DFT results

Ag₂MgSiTe₄ (I4̄2m, No. 121) by r2SCAN meta-GGA → modulus of rigidity (G) 14 GPa, elastic modulus 39 GPa
Ba₂₄O₃₆WZr₅ (P3̄, No. 147) by r2SCAN meta-GGA → formation enthalpy -3.03 eV/atom
MgZn2S3 (Cmc21), interstitial P by r2SCAN, against HSE06's band edges → position of the defect's donor level below E_CBM 2.49 eV, acceptor level above the VBM 2.26 eV, deepest defect transition level, from the nearer of the VBM and CBM 1.57 eV
BMg (R3̄m, No. 166) by r2SCAN+rVV10 → magnetic moment 0.00 Bohr magnetons per atom
LiSbSe₂ (I4₁/amd, No. 141) by r2SCAN+rVV10 → magnetic moment 0.00 Bohr magnetons per atom
Fe₁₂P₇Zr₂(123̄0) slab (P6̄, No. 174) by r2SCAN meta-GGA → surface energy γ 2.05 J/m^2
Mg31Ru32AsP32 (Cm) by r2SCAN meta-GGA → density ρ 5.99 g/cc, formation energy with respect to competing phases 24 meV/atom, cohesion energy 4.49 eV/atom, DOS(EF) 0.39 per eV per atom
BTi₁₆ (P3̄m1, No. 164), no spin by r2SCAN meta-GGA → density ρ 4.49 g/cc, cohesion energy 4.78 eV/atom, DOS(EF) 0.617 per eV per atom
spinel CoCr2O4 (Fd-3m), (100) surface by r2SCAN+U → H₂O adsorption energy (ΔE_ads) at a cationic metal or metalloid center -1.67 eV, NH₃ adsorption energy (ΔE_ads) at a cationic metal or metalloid center -1.67 eV, H₂O adsorption energy minus NH₃ adsorption energy on a metal/metalloid cation 0.00 eV
AgF₃Mg (Pnma, No. 62) by DD-r2SCANH with spin-orbit coupling → calculated E_gap 6.78 eV
SrRhBi2 (P4/nmm), (101) surface by r2SCAN+rVV10 → surface energy γ 0.59 J/m^2
Al₂BiP(110) slab (I4̄2d, No. 122) by r2SCAN meta-GGA → surface energy γ 0.66 J/m^2